Calculated properties

- hexagonal GaN, Be_i center, charge state +2, C_3v symmetry: PBEsol at r2SCAN's lattice mean Be–N distance (defect Be to 3 N neighbours) 1.688 Å